Calculated properties

Crystal  Symmetry  Case  Functional  Remark  Result
MoSiC2  R3m  -  MACE-MPA-0 (machine-learned potential)  -  lowest Γ-point phonon frequency excluding acoustic modes (imaginary reported as negative) 141.2 cm-1
trigonal BaMg$_2$P$_2$  P$\bar{3}$m1  +1.2% biaxial strain in the (10-10) plane  DFT-PBE  -  lowest Γ-point phonon frequency excluding acoustic modes (imaginary reported as negative) 93.35 cm-1; one-third of the trace of the high-frequency dielectric tensor 8.388
tetragonal Ba$_3$AlNbO$_7$  I4mm  -  SevenNet-l3i5 (machine-learned potential)  -  lowest Γ-point phonon frequency excluding acoustic modes (imaginary reported as negative) -33.47 cm-1
ZrSnO4  Cmmm  on the lattice of GeSnO4  DFT-PBEsol  -  lowest Γ-point phonon frequency excluding acoustic modes (imaginary reported as negative) -170.8 cm-1
monoclinic WZr$_3$Si$_4$  Pm  -  PET-MAD-S 1.6 (machine-learned potential)  -  lowest Γ-point phonon frequency excluding acoustic modes (imaginary reported as negative) 112.7 cm-1
tetragonal platinum(II) sulfide  -  +0.75% biaxial strain in the (001) plane  DFT-PBE  -  lowest Γ-point phonon frequency excluding acoustic modes (imaginary reported as negative) 103.9 cm-1
zinc-blende beryllium sulfide  -  -2% uniaxial strain along [001]  DFT-PBE  -  lowest Γ-point phonon frequency excluding acoustic modes (imaginary reported as negative) 562.0 cm-1; one-third of the trace of the high-frequency dielectric tensor 5.279; isotropically averaged refractive index n(λ → ∞) 2.297; extraordinary minus ordinary refractive index -0.018
orthorhombic ordered Si$_{0.5}$Sn$_{0.5}$  Pmma  -2.4% biaxial strain in the (001) plane, other dimensions held  DFT-PBEsol  doubtful  lowest Γ-point phonon frequency excluding acoustic modes (imaginary reported as negative) -32.77 cm-1
hexagonal diamond silicon  P6$_3$/mmc  +4.5% biaxial strain in the (0001) plane  DFT (LDA)  -  lowest Γ-point phonon frequency excluding acoustic modes (imaginary reported as negative) 90.47 cm-1
rhombohedral ordered In$_{0.5}$Ga$_{0.5}$Te  R$\bar{3}$m  -  CHGNet 0.3.0 (machine-learned potential)  -  lowest Γ-point phonon frequency excluding acoustic modes (imaginary reported as negative) -48.49 cm-1
hexagonal CdIn  P$\bar{6}$m2  -  DFT-PBE  -  lowest Γ-point phonon frequency excluding acoustic modes (imaginary reported as negative) 24.16 cm-1
wurtzite indium arsenide  -  +1% biaxial strain in the (11-20) plane, other dimensions held  PET-OMat-S (machine-learned potential)  -  lowest Γ-point phonon frequency excluding acoustic modes (imaginary reported as negative) 42.33 cm-1
CuAu-ordered In$_{0.5}$Ga$_{0.5}$Sb  P$\bar{4}$m2  -  SevenNet-0 (machine-learned potential)  -  lowest Γ-point phonon frequency excluding acoustic modes (imaginary reported as negative) 54.91 cm-1
hexagonal Ni$_3$Pd  P$\bar{6}$m2  -  PET-OMat-S (machine-learned potential)  -  lowest Γ-point phonon frequency excluding acoustic modes (imaginary reported as negative) 73.23 cm-1
monoclinic Fe$_2$CoPtB$_4$  Pm  -  PET-OMat-S (machine-learned potential)  -  lowest Γ-point phonon frequency excluding acoustic modes (imaginary reported as negative) 126.2 cm-1
tetragonal NaAlSi  P4/nmm  -1% biaxial strain in the (110) plane  DFT-PBE  -  lowest Γ-point phonon frequency excluding acoustic modes (imaginary reported as negative) 101.8 cm-1